First-principles data

Task: estimate the AM05 result for Zn2Hg2CdTe5(100) surface [C2, no. 5] (film 10.0 angstroms in thickness).
Answer: electron affinity (EA) 3.89 eV